Calculated properties

formula; symmetry; system; theory; computed band gap E_g [eV]
TaRuRhNi; Pmmm, orthorhombic; -; WC; 0.00
MgNbOsGa; F4̄3m, cubic; -; r2SCAN; 0.60
magnesium aluminate spinel; -; ε_biax = -0.8% in the (111) plane; SCAN0; 8.50
CdHgSTe; R3m; -2.4% biaxial strain in the (10-10) plane; r2SCAN; 0.00